Calculated properties

r²SCAN on HSE06 geometries run on MgO, Pd substitutional on Mg (Pd(Mg)), charge 0, spin 1, about Oh symmetry, nucleus: Mg with 6 O at 2.10 to 2.11 Å, 2.98 Å from the atom with the most spin, mean of 12 alike (remark: the isotropic part lacks core polarization) finished: ²⁵Mg isotropic hyperfine coupling constant = 0.37 MHz, b(²⁵Mg) = (A∥ − a)/2 = -0.12 MHz